Within LDA, the polar Pca2₁ phase of Hf0.5Zr0.5O2 with 3.12 cat.% Al and 3.12 cat.% P (fully relaxed (zero stress), one Hf15Zr15AlPO64 SQS realization, single ferroelectric domain, Voigt axes 1 ∥ long lattice vector and 3 ∥ P counted from fluorite) (remark: not checked against measurements) is found to have a piezoelectric constant d33,f of a clamped film (along c) of -3.63 pm/V.